| Formula | Symmetry | Method | Remark | Enthalpy of mixing ΔH_mix from the I-4m2 end members Cd2ZnS2Te and Cd2ZnSe2Te [meV atom⁻¹] |
|---|---|---|---|---|
| Cd2ZnSeSTe | Imm2 | SCAN+rVV10 | doubtful: it includes the strain energy of another functional's geometry | 3.526 |